Simulation summary

Q: What does HSE06 hybrid DFT give for Ti4CoAl3 (Cm) (-0.5% biaxial strain in the (001) plane)?
A: The calculated band-gap energy is 0.00 eV.

Q: What does RPA@r2SCAN give for Ti$_2$GeN (R$\bar{3}$m)?
A: The heat of formation is -1.11 eV per atom.